According to HSE06-D3(BJ)//r2SCAN+rVV10 with a ωB97M-V cluster correction, the reaction Mg-O-H* + SiCl4 → Mg-O-SiCl3* + HCl (next cycle's ligand exchange; following O-H* + MgCp2 → O-Mg(C5H5)* + CpH and then O-Mg(C5H5)* + H2O → O-Mg(OH)* + CpH; the grafted Mg is bonded to two O and one OH of the surface) on α-cristobalite SiO2(101) with 4.9 single silanols per nm² (1.63 nm² cell) (remark: r2SCAN+rVV10 missed its lab check on barriers; a higher saddle may lie on the way; the starting surface has a lower form) has an activation barrier (from an intermediate) of 0.61 eV, a transition-state energy (relative to the separated reactants) of -1.00 eV, a reverse barrier (from an intermediate) of 0.23 eV and an overall barrier (largest rise from any state to a later one, desorption included) of 0.80 eV.
According to HSE06 at r2SCAN's lattice, a pair made of a H interstitial defect and a La-on-Hf substitution in monoclinic HfO2 (P21/c, monoclinic) (charge 0, C1 symmetry, local vibrational mode: the 2nd highest of 2, a bend or wag of H across its bond to O) has a harmonic wavenumber of 1001 cm-1.